Relaxed structures from a DFT study of F on O's site in Si2N2O (Cmc21)

They can include metastable forms and reference structures, such as a clean host or a free molecule. Learned potentials proposed many of the starting structures, and made any amorphous part.

A periodic cell (FN64O31Si64, charge -1), relaxed in HSE06:
160
Lattice="4.4423 8.2515 -9.7118 -4.4423 -8.2515 -9.7118 -13.327 -2.7505 0" pbc="T T T"
N -1.966 -0.685 -18.67
Si -11.762 -3.577 -16.99
Si -10.458 -0.833 -17.009
Si -7.299 -0.84 -16.992
Si -1.588 -0.817 -16.999
O -13.341 -3.876 -16.753
O -8.883 -1.167 -16.794
N -1.984 0.691 -16.257
N -11.376 -2.07 -16.248
N -6.398 -2.096 -16.23
N -2.498 -2.07 -16.247
N -6.914 0.664 -16.232
Si -10.452 -4.68 -14.566
Si -7.309 -4.681 -14.569
Si -11.753 -1.912 -14.584
Si -6.022 -1.936 -14.567
Si -2.878 -1.923 -14.578
Si -10.44 0.825 -14.573
Si -7.297 0.82 -14.576
Si -1.588 0.84 -14.589
O -8.876 -4.353 -14.353
O -0.009 1.145 -14.371
O -4.451 -1.632 -14.333
O -8.87 1.136 -14.322
N -10.817 -6.181 -13.799
N -11.338 -3.403 -13.845
N -6.39 -3.44 -13.806
N -2.471 -3.421 -13.815
N -10.837 -0.67 -13.815
N -6.926 -0.686 -13.807
N -2.008 -0.65 -13.835
N -6.396 2.073 -13.809
N -2.497 2.084 -13.819
Si -11.743 -3.545 -12.186
Si -1.596 -0.795 -12.172
Si -10.511 -6.267 -12.076
Si -7.35 -6.318 -12.135
O -13.346 -3.744 -12.086
Si -5.993 -3.576 -12.143
Si -2.841 -3.569 -12.141
Si -10.454 -0.83 -12.141
Si -7.304 -0.834 -12.138
Si -6.027 1.928 -12.143
Si -2.882 1.931 -12.148
Si -1.564 4.664 -12.147
Si 1.587 4.665 -12.148
O -8.919 -6.58 -11.881
O -4.418 -3.883 -11.91
O -8.876 -1.146 -11.911
O -4.454 1.627 -11.909
O 0.012 4.342 -11.92
N -15.269 -7.576 -11.382
N -11.383 -7.597 -11.367
N -10.998 -4.814 -11.372
N -6.903 -4.821 -11.383
N -6.369 -2.07 -11.38
N -2.459 -2.064 -11.393
N -11.383 -2.046 -11.392
N -10.808 0.687 -11.387
N -6.926 0.673 -11.381
N -1.997 0.682 -11.38
N -6.41 3.427 -11.378
N -2.493 3.43 -11.387
N 1.961 6.17 -11.391
Si -11.996 -4.895 -9.791
Si -16.234 -10.196 -9.713
Si -14.928 -7.471 -9.703
Si -11.774 -7.521 -9.687
Si -6.051 -7.437 -9.726
Si -7.225 -4.659 -9.714
Si -11.758 -1.924 -9.709
Si -5.956 -1.914 -9.715
Si -2.806 -1.914 -9.715
Si -10.438 0.814 -9.713
Si -7.292 0.816 -9.709
Si -1.567 0.844 -9.722
Si -6.02 3.576 -9.711
Si -2.875 3.569 -9.714
Si -1.547 6.287 -9.715
Si 1.592 6.306 -9.719
O -4.481 -7.14 -9.513
O -4.387 -1.584 -9.493
O -8.863 1.125 -9.466
O -0.01 1.235 -9.541
O -4.447 3.908 -9.484
O 0.023 6.595 -9.485
O -13.363 -7.475 -9.397
F -8.733 -4.282 -9.444
N -6.933 -6.174 -8.965
N -6.298 -3.429 -8.959
N -2.462 -3.428 -8.956
N -6.895 -0.685 -8.952
N -6.379 2.065 -8.955
N -2.516 2.064 -8.956
N -6.956 4.805 -8.955
N -1.929 4.786 -8.957
N 1.982 4.814 -8.954
N -11.308 -8.991 -8.932
N -15.393 -8.941 -8.931
N -11.017 -6.197 -8.947
N -11.443 -3.395 -8.918
N -10.827 -0.678 -8.949
N -1.924 -0.656 -8.941
Si -10.511 -6.295 -7.345
Si -7.346 -6.314 -7.302
Si -5.979 -3.58 -7.277
Si -2.842 -3.577 -7.285
Si -11.747 -3.538 -7.267
Si -10.437 -0.825 -7.284
Si -7.29 -0.829 -7.282
Si -1.55 -0.816 -7.273
Si -6.014 1.924 -7.28
Si -2.871 1.919 -7.283
Si -1.56 4.658 -7.283
Si 1.59 4.668 -7.287
O -8.921 -6.607 -7.109
O -8.862 -1.145 -7.056
O 0.016 4.347 -7.05
O -4.412 -3.905 -7.02
O -4.443 1.613 -7.033
O -13.321 -3.855 -6.947
N -15.25 -7.572 -6.532
N -10.859 -4.814 -6.52
N -6.933 -4.813 -6.54
N -6.368 -2.073 -6.528
N -2.481 -2.067 -6.533
N -11.353 -2.045 -6.499
N -10.807 0.687 -6.525
N -6.923 0.676 -6.521
N -1.955 0.685 -6.518
N -6.402 3.426 -6.528
N -2.477 3.419 -6.524
Si -10.467 -4.675 -4.866
Si -7.318 -4.665 -4.868
Si -6.003 -1.924 -4.854
Si -2.857 -1.926 -4.863
Si -10.439 0.83 -4.852
Si -11.751 -1.912 -4.842
Si -7.287 0.832 -4.841
Si -1.572 0.833 -4.85
O -8.89 -4.351 -4.628
O -4.429 -1.614 -4.615
O -8.866 1.134 -4.61
O 0 1.156 -4.605
N -11.376 -3.425 -4.092
N -6.387 -3.433 -4.106
N -2.476 -3.43 -4.106
N -10.833 -0.669 -4.088
N -6.921 -0.686 -4.1
N -1.945 -0.68 -4.104
N -2.504 2.067 -4.092
Si -11.758 -3.573 -2.428
Si -10.445 -0.832 -2.422
Si -7.3 -0.835 -2.427
Si -1.583 -0.824 -2.434
O -13.335 -3.872 -2.184
O -8.876 -1.177 -2.209
N -11.375 -2.073 -1.666
N -6.378 -2.087 -1.674
N -1.999 0.671 -1.678
